When Sn(NMe2)4 adsorbed on α-cristobalite SiO2(101) with 4.9 F per nm² (molecularly adsorbed at 0.61 per nm²) is calculated with r2SCAN+rVV10, the shortest bond from adsorbate N to surface Si is 1.99 Å, the largest change in tin-nitrogen bond length on adsorption is 0.131 Å, the largest change in carbon-nitrogen bond length on adsorption is 0.038 Å and the largest change in carbon-hydrogen bond length on adsorption is -0.011 Å.